Within MACE-MPA-0 (machine-learned potential), rhombohedral Sc2GaAlO6 in R3 is found to have a lowest optical phonon at the zone centre (negative if imaginary) of 184.5 cm⁻¹.
orthorhombic TiWO5 in Pmn2_1 was studied in MACE-MPA-0 (machine-learned potential), where its lowest optical phonon at the zone centre (negative if imaginary) equals 35.92 cm⁻¹.
Sc7InN8 in C2/m was studied in PET-OMat-S (machine-learned potential), where its lowest optical phonon at the zone centre (negative if imaginary) equals 113.2 cm⁻¹.
HfTaSiGe in Pmmm was studied in PET-OMAD-S (machine-learned potential), where its lowest optical phonon at the zone centre (negative if imaginary) equals -48.81 cm⁻¹.
Within MACE-MPA-0+D3(BJ) (machine-learned potential), rhombohedral In4P2AsSb in R3m is found to have a lowest optical phonon at the zone centre (negative if imaginary) of 29.36 cm⁻¹.
trigonal TiO2 in P3_221 (on the lattice of GeO2) was studied in rigid-ion Morse (force field), where its lowest optical phonon at the zone centre (negative if imaginary) equals 131.2 cm⁻¹.
cubic Li2InPb in Fm-3m was studied in DFT-PBEsol, where its lowest optical phonon at the zone centre (negative if imaginary) equals 72.21 cm⁻¹.
LiGaMo2O8 in P-1 (-2.4% biaxial strain in the (010) plane) was studied in DFT-PBEsol, where its lowest optical phonon at the zone centre (negative if imaginary) equals 82.30 cm⁻¹, its mean electronic relative permittivity equals 3.971 and its long-wavelength refractive index (mean over directions) equals 1.993.
Within MACE-MPA-0 (machine-learned potential), Pb2TiSnO6 in Pmm2 is found to have a lowest optical phonon at the zone centre (negative if imaginary) of -40.94 cm⁻¹.
Within DFT-PBEsol, tetragonal HfSiSe in P4/nmm (+2% biaxial strain in the (001) plane) is found to have a lowest optical phonon at the zone centre (negative if imaginary) of 90.04 cm⁻¹.
cubic V3Si (-0.5% biaxial strain in the (111) plane) was studied in PET-MAD-S 1.6 (machine-learned potential), where its lowest optical phonon at the zone centre (negative if imaginary) equals 173.9 cm⁻¹.
rutile SnO2 (+1.2% shear strain between [100] and [001]) was studied in AM05, where its lowest optical phonon at the zone centre (negative if imaginary) equals 53.59 cm⁻¹.
K2TaBiO6 in Amm2 was studied in DFT-PBEsol, where its lowest optical phonon at the zone centre (negative if imaginary) equals 70.73 cm⁻¹.
A sheet of SnSeTe (+3.6% biaxial strain in its plane) was studied in DFT-r2SCAN, where its lowest optical phonon at the zone centre (negative if imaginary) equals 85.48 cm⁻¹.
Within DFT-PBE, L10 NiFe in P4/mmm (-0.75% uniaxial strain along [001]) is found to have a lowest optical phonon at the zone centre (negative if imaginary) of 204.4 cm⁻¹.
orthorhombic PbZrO3 in Amm2 (+0.75% uniaxial strain along [010]) was studied in PET-OMat-S (machine-learned potential), where its lowest optical phonon at the zone centre (negative if imaginary) equals -67.51 cm⁻¹.
monoclinic Nb2Mo4IrPt in Pm was studied in PET-OMAD-S (machine-learned potential), where its lowest optical phonon at the zone centre (negative if imaginary) equals 87.04 cm⁻¹.
Within DFT-PBEsol, trigonal MgHgZnS3 in P3m1 (-1.6% biaxial strain in the (0001) plane) is found to have a lowest optical phonon at the zone centre (negative if imaginary) of 29.16 cm⁻¹.
tetragonal B2AsSb in P-4m2 was studied in PET-OMat-S (machine-learned potential), where its lowest optical phonon at the zone centre (negative if imaginary) equals 155.5 cm⁻¹.
hexagonal SiO2 in P6_322 (+2.4% biaxial strain in the (0001) plane) was studied in SevenNet-0+D3(BJ) (machine-learned potential), where its lowest optical phonon at the zone centre (negative if imaginary) equals -43.58 cm⁻¹.
Within GFN1-xTB (tight binding), hexagonal VN in P6_3/mmc is found to have a lowest optical phonon at the zone centre (negative if imaginary) of 192.3 cm⁻¹.
CsRbCa2Cl6 in P4/mmm was studied in PET-OMat-S (machine-learned potential), where its lowest optical phonon at the zone centre (negative if imaginary) equals 13.95 cm⁻¹.
Within DFT-PBE, tetragonal BaCd2PAs in P4mm is found to have a lowest optical phonon at the zone centre (negative if imaginary) of 49.32 cm⁻¹.
Within PET-OMat-S (machine-learned potential), rhombohedral SnGe4Se5 in R3m is found to have a lowest optical phonon at the zone centre (negative if imaginary) of 35.39 cm⁻¹.